First-principles data

crystal	space group	case	method	electron band mass [m_0]
tantalum(V) oxide	#12	-1.5% isotropic strain within the (001) plane	optB88-vdW	0.46
Sn$_{2}$ZrBaO$_{7}$	#74	-	DFT (PBE)	0.30
BST 50/50	#107	-	r2SCAN meta-GGA	0.64
AlGa$_{2}$SbAs$_{2}$	#8	biaxially strained by +2% in the (001) plane, cell otherwise fixed	DFT (PBEsol)	0.03
SnZrSr$_{2}$O$_{6}$	#124	-	r2SCAN meta-GGA	0.44
CaSrO$_{2}$	#187	-	DFT (PBEsol)	0.74
SnGeSiO$_{6}$	#9	-	DFT (PBE)	0.39
Bi$_{2}$OSBr$_{2}$	#115	-	PBE+D3(BJ)	0.24